Computed values

## Ta [P42/mnm], He_i center, most favorable position, He 4-fold coordinated by Ta
DFT (r2SCAN) results
vibrational energy ħω of He in the fixed host (lowest of three modes): 41 meV
vibrational energy ħω of He in the fixed host (middle of three modes): 55 meV
vibrational energy ħω of He in the fixed host (highest of three modes): 79 meV